DFT results

| compound | system | method | remark | result |
|---|---|---|---|---|
| corundum (Al2O3) | Sb substituting for Al (Sb_Al), in its lowest form at each charge | DD-r²SCAN | not checked against measurements | minimum eigenvalue of the elastic dipole tensor P(q = +2), electron chemical potential at the VBM (positive for a defect that expands the host) 10.0 eV; median eigenvalue of Pij for q = +2 and EF = Ev (positive = lattice expansion) 10.0 eV; maximum eigenvalue of the elastic dipole tensor Pij for q = +2 and EF = E_VBM (positive = expansive) 25.5 eV |
| amorphous In-Zn oxide (In:Zn = 2:1) | In atom (with a share of the trapped electrons; neighbours O at 2.14, 2.26, 2.27 and 2.40 Å; nearest metal In at 2.94 Å; 3.17 Å from the defect) at interstitial H (charge -1; as a hydroxyl; nearest metals In at 2.6 Å, Zn at 2.7 Å, In at 2.7 Å, In at 2.7 Å and Zn at 2.8 Å) | r²SCAN | such values missed their lab check, which had only other elements; a learned potential made the glass; it may ionize in a larger cell; metals trap two of the electrons, and in HSE06 such forms are almost never as stable as charge +1 | ¹¹⁵In nuclear quadrupole coupling constant (C_Q) -311 MHz; EFG asymmetry parameter η 0.20 |
| low-density amorphous structure of InGaZnO4 at 5.53 grams per cubic centimetre | O atom (bonded to 2 Ga and 1 Zn at 1.85 to 1.96 Å), defect-free, quenched sample 4 | HSE06 on r²SCAN geometries | such values missed their lab check; a learned potential made the glass | ¹⁷O quadrupolar coupling constant C_Q 5.36 MHz |
| otherwise H-covered GaN(0001), with one Sc atom in the nearest like top site that isn't bonded to the site | reaction CH3* + H* → CH4(g) (recombinative desorption) at two neighbouring top atoms (Ga-CH3 and Ga-H), H on three top atoms in four, 1.05 nm² cell | transition-state theory on rev-vdW-DF2//r²SCAN+rVV10 | r2SCAN+rVV10 missed its lab check on barriers; the surface rearranged as it relaxed | log10[k(700 °C)/s⁻¹] -3.9; log10[k(900 °C)/s⁻¹] -1.0; log10[k(1100 °C)/s⁻¹] 1.1 |